DFT results

rhombohedral intermetallic Nb3Mo4 [R3m, #160]
functional: MS2
heat of formation: -0.1 eV per atom

Ti6ZnSn2 [P-62m]
functional: r²SCAN
heat of formation: -0.3 eV per atom

tetragonal copper indium tin telluride CuInSnTe4 [I-4, #82]
functional: LDA
heat of formation: -0.2 eV per atom

tetragonal intermetallic ZrInSn2 [P4/mmm, #123]
functional: LDA
heat of formation: -0.2 eV per atom

rhombohedral intermetallic Gd2Ru3Pt [R-3m, #166]
functional: SevenNet-0 (machine-learned potential)
heat of formation: -0.5 eV per atom

orthorhombic GaAl3Sb3As [Pmm2, #25]
functional: r²SCAN
heat of formation: -0.3 eV per atom

cubic lithium copper selenide LiCuSe [F-43m, #216]
functional: r²SCAN
heat of formation: -0.8 eV per atom

YAlO3 [P21/m]
functional: MACE-MPA-0 (machine-learned potential)
heat of formation: -3.4 eV per atom
experiment: YAlO3 (perovskite, Pnma): formation enthalpy -1813.4 kJ/mol (298 K)

trigonal potassium strontium thallium chloride KSrTlCl6 [P312, #149]
functional: r2SCAN+D4
heat of formation: -1.9 eV per atom

trigonal lithium tantalum bismuth oxide Li3Ta2BiO9 [P-3m1, #164]
functional: HSE
heat of formation: -2.1 eV per atom

monoclinic barium cadmium antimonide Ba3Cd2Sb4 [C2/m, #12]
functional: HSE
heat of formation: -0.9 eV per atom

trigonal Hf6N2O [P-31m, #162]
functional: r2SCAN+rVV10
heat of formation: -1.7 eV per atom

tetragonal intermetallic AgPtPd2 [P4/mmm, #123]
functional: PET-OMAD-S (machine-learned potential)
heat of formation: 0.0 eV per atom

rhombohedral intermetallic Nb2CrMo3 [R-3m, #166]
functional: SevenNet-0 (machine-learned potential)
heat of formation: -0.1 eV per atom

trigonal CaBeSbH [P3m1, #156]
functional: WC
remark: doubtful: it includes the strain energy of another functional's geometry
heat of formation: -0.6 eV per atom

tetragonal potassium strontium niobium oxide KSr2Nb3O10 [P4/mmm, #123]
functional: GGA-PBEsol
heat of formation: -2.9 eV per atom

Rb3LaCl6 [R-3]
functional: WC
heat of formation: -2.3 eV per atom

tetragonal aluminum cobalt boride AlCoB [P4/nmm, #129]
functional: LDA
heat of formation: -0.3 eV per atom

tetragonal calcium vanadium oxide Ca2VO4 [I4/mmm, #139]
functional: r2SCAN+rVV10
heat of formation: -3.1 eV per atom

monoclinic gold thallium indium oxide Au3Tl2InO6 [C2/m, #12]
functional: LDA
remark: doubtful: it includes the strain energy of another functional's geometry
heat of formation: -0.8 eV per atom

tetragonal Al3B2As5 [I-4m2, #119]
functional: PET-MAD-S 1.6 (machine-learned potential)
heat of formation: -0.2 eV per atom

cubic intermetallic Mn3Ru [Pm-3m, #221]
functional: LAK
remark: doubtful: a missing or small moment may come from starting with too little spin, or none
heat of formation: 0.9 eV per atom

TaTi4Al5 [P4/mmm]
functional: r²SCAN
heat of formation: -0.4 eV per atom

hexagonal yttrium cobalt aluminum silicide Y3CoAl3Si2 [P-62m, #189]
functional: r2SCAN+rVV10
heat of formation: -0.8 eV per atom

SbScS2Te [Cm]
functional: HSE06+D3(BJ)
heat of formation: -1.2 eV per atom

trigonal Mo3S2Te4 [P3m1, #156]
functional: LDA
remark: doubtful: it includes the strain energy of another functional's geometry
heat of formation: -0.3 eV per atom

rhombohedral RbAlSbH [R3m, #160]
functional: PET-MAD-S 1.6 (machine-learned potential)
heat of formation: -0.5 eV per atom

orthorhombic InSbS3 [Pnma, #62]
functional: r2SCAN+D3(BJ)-ATM
heat of formation: -0.6 eV per atom

trigonal lithium iridium sulfide LiIrS2 [P3m1, #156]
functional: r²SCAN
heat of formation: -0.8 eV per atom

hexagonal intermetallic BaLaCu4 [P6/mmm, #191]
functional: PET-OMat-S (machine-learned potential)
heat of formation: -0.1 eV per atom

Na2LiGaI4 [I4/mmm]
functional: WC
heat of formation: -1.2 eV per atom

Al5AsSb4 [R3m]
functional: vdW-DF2
remark: doubtful: it includes the strain energy of another functional's geometry
heat of formation: -0.4 eV per atom